Simulation summary

| Compound | Space group | Theory | Computed minimum vertical gap between the valence and conduction bands [eV] |
|---|---|---|---|
| SrMg3SiN4 | I41/a | HSE06+D3 | 4.43 |